{"compound": "Si–N bond-breaking reaction between HF2⁻ and a cluster mimicking silicon nitride (SiF3-NHSiH3) under aqueous conditions", "system": "2 additional explicit water molecules, 1 M etchant, associative mechanism", "method": "DLPNO-CCSD(T)/CBS//B3LYP-D4 plus ωB97M-V/SMD solvation", "remark": "this method missed its lab check; a deeper minimum may come first, from which it would be higher; ωB97M-V's Si-N barriers are far below those from measured etch rates", "maximum Gibbs energy rise from the reactants or any minimum to a later transition state at 25 °C [kJ mol⁻¹]": 25.7, "log10 of the Eyring rate constant per bond (s⁻¹) at 25 °C and 1 M etchant": 8.3}